compound	symmetry	system	theory	remark	result
clean Si(100)-p(2×2) with buckled dimers	-	Si atom (in C6H15O3Si; bonded to H and 3 O) of reacted Si(OEt)4 (split into C6H15O3Si (on Si) and C2H5O (on Si)), surface coverage 0.85 nm⁻²	r2SCAN on r2SCAN+rVV10 geometries	other products may be lower	atoms-in-molecules (AIM) charge on Si in the ground state 3.04 e; q_Bader(Si) with the core hole (hole charge included) 2.91 e; adsorbate Bader electron gain in the core-hole state (overstates charge transfer) 0.24
beta-N4Si3	-	C(i) center, charge -2, on the N site with 3 Si at 1.73 to 1.74 Å, atom: Si with 3 N at 1.72 to 1.74 Å and 1 C at 1.80 Å, 1.8 Å from the defect	r²SCAN	-	QTAIM atomic charge of Si in the ground state 3.01 e; Δq_Bader(Si) relative to the pristine bulk -0.07 e
dehydrated a-SiO2 (strained, exposed Si sites, 1.4 free OH nm⁻²)	-	Si atom (in Cl5Si2; bonded to 2 Cl and Si, and to O of the surface) of reacted Si2Cl6 (split into Cl5Si2 (on O) and Cl (on Si)), surface coverage 0.69 nm⁻²	r2SCAN on r2SCAN+rVV10 geometries	one small patch, and a learned potential made the glass; the surface is metastable, as it has a lower form; other products may be lower	atoms-in-molecules (AIM) charge on Si in the ground state 2.28 e; q_Bader(Si) with the core hole (hole charge included) 1.70 e; adsorbate Bader electron gain in the core-hole state (overstates charge transfer) 0.22
bare (0001)-oriented ruthenium surface	-	Si atom (in ClSi; bonded to Cl, and to 3 Ru of the surface) of reacted Si2Cl6 (split into ClSi (on Ru), 3 × Cl (on Ru) and Cl2Si (on Ru)), surface coverage 0.99 nm⁻²	r2SCAN on r2SCAN+rVV10 geometries	other products may be lower	atoms-in-molecules (AIM) charge on Si in the ground state 1.31 e; q_Bader(Si) with the core hole (hole charge included) 0.43 e; adsorbate Bader electron gain in the core-hole state (overstates charge transfer) 1.62
hydroxylated α-Al2O3(0001) (15.3 bridging OH/nm²)	-	Si atom (in C4H13N2Si; bonded to H and 2 N, and to O of the surface) of the adsorbed product of the step O-H* + SiH(NMe2)3 → O-SiH(NMe2)2* + HNMe2, surface coverage 0.73 nm⁻²	r2SCAN on r2SCAN+rVV10 geometries	the product may have lower forms	atoms-in-molecules (AIM) charge on Si in the ground state 3.01 e; q_Bader(Si) with the core hole (hole charge included) 2.83 e; adsorbate Bader electron gain in the core-hole state (overstates charge transfer) 0.28
bare NiSi(010), in the setting Pnma, whose b is the shortest axis	-	surface Si atom (bonded to 4 Ni and Si, and to Br of the adsorbate; 0.1 Å above the adsorbate-free surface's top heavy atom) beside adsorbed atomic Br, coverage 0.89 per nm²	r2SCAN on r2SCAN+rVV10 geometries	the thin slab distorts; the surface is metastable, as it has a lower form	atoms-in-molecules (AIM) charge on Si in the ground state 0.78 e; q_Bader(Si) with the core hole (hole charge included) -0.08 e
bare Al(111)	-	Si atom (in Cl3Si; bonded to 3 Cl, and to Al of the surface) of reacted SiCl4 (split into Cl3Si (on Al) and Cl (on Al)), coverage 0.91 per nm²	r2SCAN on r2SCAN+rVV10 geometries	other products may be lower	atoms-in-molecules (AIM) charge on Si in the ground state 1.50 e; q_Bader(Si) with the core hole (hole charge included) 1.09 e; adsorbate Bader electron gain in the core-hole state (overstates charge transfer) 0.66
amorphous InGaZnO4 with 6.9 OH groups/nm²	-	Si atom (bonded to H and 3 N, and to O of the surface) of intact adsorbed SiH(NMe2)3, surface coverage 0.86 nm⁻²	r2SCAN on r2SCAN+rVV10 geometries	one small patch, and a learned potential made the glass; the surface is metastable, as it has a lower form; at best metastable, as a reacted form is lower	atoms-in-molecules (AIM) charge on Si in the ground state 2.98 e; q_Bader(Si) with the core hole (hole charge included) 2.66 e; adsorbate Bader electron gain in the core-hole state (overstates charge transfer) 0.24
cubic CTa	Fm-3m	Si hopping between interstitial positions	r²SCAN	-	Bader atomic charge of silicon in the transition-state configuration 2.27 e; magnetic moment of Si at the transition state 0.0 Bohr magnetons; relaxation volume ΔV_rel at the transition state 20.4 Å^3; minimum Si-C distance at the transition state 1.75 Å; minimum Si-Ta distance at the transition state 2.16 Å
uncovered (111) face of CoSi2 with a terminal silicon–cobalt–silicon trilayer	-	surface Si atom (bonded to 3 Co and Si, and to N of the adsorbate; 0.1 Å above the adsorbate-free surface's top heavy atom) beside reacted SiH(NMe2)3 (split into C6H18N3Si (on Co and Si) and H (on Co)), surface coverage 0.91 nm⁻²	r2SCAN on r2SCAN+rVV10 geometries	other products may be lower	atoms-in-molecules (AIM) charge on Si in the ground state 0.94 e; q_Bader(Si) with the core hole (hole charge included) 0.04 e
WSi2	I4/mmm	Si on W's site at the stacking fault on (110), with a shift of 1/4[1-11]	r²SCAN	-	Bader charge of Si at the site nearest the fault plane 0.03 e; nearest-neighbour distance of Si at the site closest to the fault plane 2.442 Å; silicon Bader net charge away from the fault (bulk-like site) 0.12 e; dNN(Si) far from the fault 2.602 Å; relaxation volume far from the fault 2.6 Å^3
clean (100) surface of TiN	-	Si atom (bonded to H and 3 Cl, and to N of the surface) of intact adsorbed SiHCl3, surface coverage 0.86 nm⁻²	r2SCAN on r2SCAN+rVV10 geometries	at best metastable, as a reacted form is lower	atoms-in-molecules (AIM) charge on Si in the ground state 2.79 e; q_Bader(Si) with the core hole (hole charge included) 1.79 e; adsorbate Bader electron gain in the core-hole state (overstates charge transfer) 1.21
4H-SiC	P63mc	F on C's site, 4H polytype, charge -1, on the C site with 4 Si at 1.88 to 1.90 Å	r²SCAN	-	net Bader charge of one silicon atom located 1.6 Å from the centre of the defect 2.85 e; 2-atom average of the Si net atomic charge (Bader) at 2.4 Å from the defect center 2.05 e; net Bader charge of one silicon atom located 2.5 Å from the centre of the defect 1.93 e; 3-atom average of the C net atomic charge (Bader) at 2.6 Å from the defect center -2.77 e; net Bader charge of one carbon atom located 2.9 Å from the centre of the defect -2.74 e; 2-atom average of the Si net atomic charge (Bader) at 3.0 Å from the defect center 2.73 e
Si2N2O	Cmc21	F on O's site next to O on N's site, charge 0, atom: Si with 1 F at 1.64 Å, 2 N at 1.77 Å and 1 Si at 2.46 Å, 1.1 Å from the defect	r²SCAN	-	QTAIM atomic charge of Si in the ground state 2.21 e; Δq_Bader(Si) relative to the pristine bulk -0.92 e
Ir(111), with a quarter layer of O in fcc hollows (2×2)	-	Si atom (in C3H9Si; bonded to 3 C, and to O of the surface) of reacted SiHMe3 (split into C3H9Si (on O) and H (on O)), coverage 0.98 per nm²	r2SCAN on r2SCAN+rVV10 geometries	other products may be lower	atoms-in-molecules (AIM) charge on Si in the ground state 2.88 e; q_Bader(Si) with the core hole (hole charge included) 2.18 e; adsorbate Bader electron gain in the core-hole state (overstates charge transfer) 0.39
alpha-Ge	-	Si(Ge)–Sn(Ge) complex, at the measured lattice, charge 0, atom: Si with 3 Ge at 2.39 Å and 1 Sn at 2.55 Å, part of the defect	r²SCAN	-	QTAIM atomic charge of Si in the ground state 0.22 e
bare Cu(111)	-	Si atom (in Br3Si; bonded to 3 Br, and to 3 Cu of the surface) of reacted SiBr4 (split into Br3Si (on Cu) and Br (on Cu)), coverage 1.14 per nm²	r2SCAN on r2SCAN+rVV10 geometries	other products may be lower	atoms-in-molecules (AIM) charge on Si in the ground state 1.54 e; q_Bader(Si) with the core hole (hole charge included) 0.65 e; adsorbate Bader electron gain in the core-hole state (overstates charge transfer) 1.02
cubic CTi	Fm-3m	Si diffusing by the vacancy mechanism, replacing titanium, with a titanium-site vacancy as its partner	r²SCAN	-	QTAIM charge of Si in the ground-state configuration 2.52 e; local magnetic moment on Si in the most stable configuration 0.0 Bohr magnetons; ground-state relaxation volume -3.3 Å^3; shortest Si–C interatomic distance in the most stable configuration 1.90 Å
Ta2C	P-3m1	Si on Ta's site	r²SCAN	-	net Bader charge of silicon -0.19 e; local magnetic moment on Si 0.0 Bohr magnetons; relaxation volume -3.5 Å^3; closest Si-C contact 2.44 Å; closest Si-Ta contact 2.74 Å
hexagonal NNb	P-6m2	Si diffusing by the vacancy mechanism, replacing niobium, with a niobium-site vacancy as its partner	r²SCAN	-	Bader atomic charge of silicon in the transition-state configuration 1.27 e; magnetic moment of Si at the transition state 0.0 Bohr magnetons; relaxation volume ΔV_rel at the transition state -1.9 Å^3; minimum Si-N distance at the transition state 1.94 Å
metal-insulator-metal stack of monoclinic (010) HfO2 with (001) TiN electrodes and an additional oxygen dose of 7.5 × 10¹⁴ atoms/cm²	-	added Si atom (bonded to 5 O at 1.71 to 1.78 Å; 3.4 Å into the monoclinic HfO2(010) from the electrode's outer plane) at Si on Hf's site (3.4 Å into the monoclinic HfO2(010) from the electrode's outer plane) in a stack	r²SCAN	one small model of the interface	silicon net charge from Bader partitioning of the ground-state density 3.31 e; increase in electron population on the core-hole atom from states within about 1 eV of the Fermi energy 0.01
cubic NW	Pm-3m	Si hopping between interstitial positions	r²SCAN	a structure wasn't relaxed in its final electronic state	QTAIM charge of Si in the ground-state configuration 3.21 e; local magnetic moment on Si in the most stable configuration 0.0 Bohr magnetons; ground-state relaxation volume 8.0 Å^3; shortest Si–N interatomic distance in the most stable configuration 1.87 Å
bare Co(0001)	-	Si atom (in H5NSi3; bonded to H and N, and to 3 Co of the surface) of reacted trisilylamine (split into H8NSi3 (on Co) and H (on Co)), coverage 1.19 per nm²	r2SCAN on r2SCAN+rVV10 geometries	other products may be lower	atoms-in-molecules (AIM) charge on Si in the ground state 2.22 e; q_Bader(Si) with the core hole (hole charge included) 1.19 e; adsorbate Bader electron gain in the core-hole state (overstates charge transfer) 1.66
bare (110)-oriented molybdenum surface	-	Si atom (in SiH; bonded to H, and to 3 Mo of the surface; one of 2 alike) of the adsorbed product of the step Si2H6 → SiH3* + SiH3*, surface coverage 0.89 nm⁻²	r2SCAN on r2SCAN+rVV10 geometries	the product may have lower forms	atoms-in-molecules (AIM) charge on Si in the ground state 1.20 e; q_Bader(Si) with the core hole (hole charge included) 0.20 e; adsorbate Bader electron gain in the core-hole state (overstates charge transfer) 1.65